Computed values

(Ca, Hf)-codoped w-GaN with Ca on 8.33% and Hf on 8.33% of cation sites, (0001) film at -2% biaxial strain, one quasi-random Ga40Ca4Hf4N48 cell; r2SCAN (remark: not checked against measurements); longitudinal bulk acoustic wave velocity along the c axis, open circuit: 7.30 km s⁻¹
(Zn, Hf)-codoped w-AlN with Zn on 16.7% and Hf on 16.7% of cation sites, stress-free, one quasi-random Al32Zn8Hf8N48 cell; LDA; longitudinal bulk acoustic wave velocity along the c axis, open circuit: 7.42 km s⁻¹
wurtzite-type Al0.83Sc0.17N with lutetium substituted on 2.08% of the cation sites, stress-free, one quasi-random Al39Sc8LuN48 cell; r2SCAN; longitudinal bulk acoustic wave velocity along the c axis, open circuit: 9.51 km s⁻¹
(Ca, Zr)-codoped w-AlN with Ca on 16.7% and Zr on 16.7% of cation sites, (0001) film at -2% biaxial strain, one quasi-random Al32Ca8Zr8N48 cell; PBEsol (remark: not checked against measurements); longitudinal bulk acoustic wave velocity along the c axis, open circuit: 8.33 km s⁻¹
wurtzite-type GaN with gadolinium substituted on 33.3% of the cation sites, stress-free, one quasi-random Ga32Gd16N48 cell; HSE06 (remark: not checked against measurements); longitudinal bulk acoustic wave velocity along the c axis, open circuit: 5.91 km s⁻¹
wurtzite-type AlN with scandium substituted on 50% of the cation sites, (0001) film at -1% biaxial strain, one quasi-random Al24Sc24N48 cell; r2SCAN+rVV10 (remark: not checked against measurements); longitudinal bulk acoustic wave velocity along the c axis, open circuit: 7.96 km s⁻¹
wurtzite AlN with Sb on 25% of the cation sites, stress-free, one quasi-random Al36Sb12N48 cell; PBEsol; longitudinal bulk acoustic wave velocity along the c axis, open circuit: 7.86 km s⁻¹
(Mg, V)-codoped w-AlN with Mg on 33.3% and V on 16.7% of cation sites, stress-free, one quasi-random Al24Mg16V8N48 cell; r2SCAN; longitudinal bulk acoustic wave velocity along the c axis, open circuit: 8.49 km s⁻¹